DFT results

Formula; System; Method; Calculated bandgap [eV]
3R-CuAlO₂; under uniaxial strain of +2% in the [0001] direction, other dimensions fixed; GLLB-SC; 3.06